BaWAs3 (space group C2/m)
functional: rMS-RPBEl
density of electronic states g(E) within roughly 0.2 eV on either side of the Fermi level: 0.387 states/eV per atom

AgCoCuNi (space group Pmm2), [001] axis strained uniaxially by +0.5%
functional: r2SCAN
density of electronic states g(E) within roughly 0.2 eV on either side of the Fermi level: 0.674 states/eV per atom
average Fermi velocity: 3.847 10⁵ m/s
spin polarisation in the vicinity of the Fermi level: -58.47 %
maximum spin magnetic moment on a single atom: 2.090 Bohr magnetons
orbital moment m_orb of the most strongly magnetic element: 0.095 Bohr magnetons
energy difference ΔE with respect to the unstrained lattice: 0.194 meV/atom

Al6CrTi (space group P4/mmm)
functional: TM
density of electronic states g(E) within roughly 0.2 eV on either side of the Fermi level: 0.422 states/eV per atom
spin polarisation in the vicinity of the Fermi level: -10.00 %
maximum spin magnetic moment on a single atom: 2.076 Bohr magnetons

AsNb3P3Ta (space group Cm)
functional: LDA
density of electronic states g(E) within roughly 0.2 eV on either side of the Fermi level: 0.148 states/eV per atom